Computed values

Compound & Case & Method & Remark & log10 of net reaction events per site per second at 150 °C, disregarding competing reactions & log10 of net reaction events per site per second at 250 °C, disregarding competing reactions & log10 of net reaction events per site per second at 350 °C, disregarding competing reactions \\
\hline
a-SiO₂ with a surface OH coverage of 4.1 per nm² & reaction [C4H10O3P]* + Ru(dmbd)(CO)3 → [C4H10O3P]Ru(dmbd)(CO)2* + CO (Ru(dmbd)(CO)3 = tricarbonyl(2,3-dimethylbutadiene)ruthenium) at a full inhibitor layer of butylphosphonic acid (bound by BuPO3H2 + OH* → PC4H10O3* + H2O; 3.4 per nm²), A = 1.45 nm², P = 10 Pa & transition-state theory on rev-vdW-DF2//r2SCAN+rVV10 & not checked against measurements; an unconfirmed saddle; one patch of a glass that a learned potential made; the slab has a lower form; with estimated vibrations & -13.4 & -11.1 & -9.5 \\
a-HfO₂ with a surface OH coverage of 6.7 per nm² & reaction Hf(NMe2)4 → HfC8H24N4(H)* (in which the surface's O-H bond parts, with what it took from the surface in brackets; Hf(NMe2)4 = tetrakis(dimethylamido)hafnium) at a full inhibitor layer of benzenethiol (bound by PhSH + OH* → C6H5S* + H2O; 4.2 per nm²), less one molecule per cell,, A = 1.19 nm², P = 10 Pa & transition-state theory on r2SCAN+rVV10 & not checked against measurements; an unconfirmed saddle; one patch of a glass that a learned potential made; the product can fall back, so it assumes a further step that takes 1 s; with estimated vibrations & -2.3 & -5.9 & -8.3 \\